Crystal, Symmetry, Theory, Directionally averaged hole effective mass (harmonic mean) [m0]
tetragonal In₂AgLiSe₄, I4̄, HLE17, 0.652